Computed values

compound & symmetry & theory & remark & magnetization M [μB/atom] \\
\hline
MnFe2Ir3 & P-3m1 & r2SCAN meta-GGA & the magnetic order is undecided & 0.71 \\
Cr$_{2}$WO$_{6}$ & P312 & r2SCAN+U & - & 0.67 \\